DFT results

Crystal & Space group & Method & Wavelength of the dip in reflectivity [nm] & Reflectance at the dip [%] \\
\hline
Y$_4$GeSb$_2$Te & P2/m & r2SCAN+rVV10 & 430 & 34 \\
In$_6$IrSb$_2$ & P$\bar{6}$2m & r2SCAN+rVV10 & 410 & 61 \\
LaYCu4 & Immm & DFT (r2SCAN) & 480 & 38 \\
Cu$_6$Sr$_2$Ge$_2$P$_3$ & I4/mmm & DFT (r2SCAN) & 720 & 35 \\
Zr$_6$SiTe$_2$ & P$\bar{6}$2m & DFT (r2SCAN) & 430 & 40 \\
Zn$_5$AuLa$_6$ & Immm & DFT (r2SCAN) & 650 & 58 \\
AuAsTe & P$\bar{1}$ & r2SCAN+rVV10 & 550 & 46 \\
ScZrAsP & P4/mmm & DFT (r2SCAN) & 620 & 34 \\
Fe6Co & R-3 & DFT (r2SCAN) & 410 & 48 \\
Ga$_2$PtNiCo$_2$Mn$_2$ & P$\bar{4}$m2 & DFT (r2SCAN) & 460 & 43 \\
AlGa$_5$Mg$_6$ & Immm & DFT (r2SCAN) & 570 & 70 \\
NiCo$_3$ & P4/mmm & DFT (r2SCAN) & 500 & 59 \\
Sc$_4$C$_2$SbTe & P$\bar{6}$m2 & DFT (r2SCAN) & 670 & 40 \\
Ga$_4$Ir$_2$YLa & Amm2 & DFT (r2SCAN) & 460 & 45 \\
GaMoVTi & F$\bar{4}$3m & DFT (r2SCAN) & 540 & 53 \\
Ca2MgCu3Sn4 & P-4m2 & DFT (r2SCAN) & 480 & 46 \\
Pd2PtAs & Cmcm & DFT (r2SCAN) & 400 & 44 \\
In$_3$Ni & Pnma & DFT (r2SCAN) & 520 & 63 \\
half-Heusler RuZrSb & - & DFT (r2SCAN) & 620 & 26 \\
ScRh2Si & I4/mmm & DFT (r2SCAN) & 390 & 40 \\
Pd$_4$La$_2$SrGe$_4$ & Immm & DFT (r2SCAN) & 430 & 33 \\
Zr4InAlN2 & P-6m2 & DFT (r2SCAN) & 650 & 50 \\
AlCuPdSc & F$\bar{4}$3m & DFT (r2SCAN) & 400 & 29 \\
Ag$_5$IrSc$_6$ & Cmmm & DFT (r2SCAN) & 490 & 31 \\